Simulation summary

Y6ZnAg intermetallic (I4/mmm, tetragonal) was studied in optB86b-vdW, where its atomic volume equals 27.2 Å³ per atom.

Within r²SCANh, ordered CdS0.25Se0.75 (Pm, monoclinic) (ε_biax = +1.6% in the (001) plane, all other strains zero) is found to have a calculated electronic band gap of 1.60 eV.